{"compound": "Ag₂Al₇", "space_group": "P3̄1m", "method": "r2SCAN", "bulk modulus [GPa]": 96}
{"compound": "Ni₂SiO₄", "space_group": "Fd3̄m", "system": "temperature: 300", "method": "Boltzmann equation in r²SCAN+U", "remark": "without scattering by spins", "r2SCAN+U BTE lattice thermal conductivity κ_lat at room temperature, averaged over x, y and z [W/mK]": 28.11, "lattice thermal conductivity along the least conductive direction at room temperature (r2SCAN+U) [W/mK]": 28.1, "ratio of maximum to minimum directional lattice thermal conductivity at room temperature from the Boltzmann transport equation with r2SCAN+U": 1.00}
{"compound": "Ni₆TiO₈", "space_group": "Fm3̄m", "method": "HSE06", "HSE06 maximum zone-center phonon frequency without the non-analytical term correction [1/cm]": 652, "HSE06 integrated intensity of the strongest infrared band [km/mol per formula unit]": 6840, "volume-normalised total infrared band strength at the HSE06 level [km/mol per Å³]": 71.21, "fraction of the total IR intensity in the strongest line (HSE06) [%]": 66, "ν (strongest IR line, HSE06) [1/cm]": 386}
{"compound": "Zr₂H₃S₂", "space_group": "R3m", "system": "spin-orbit: if heavy", "method": "r²SCAN with the coupling to phonons", "linear specific heat coefficient γ_el (r2SCAN, incl. any SOC correction) [mJ/(mol K²)]": 22.76}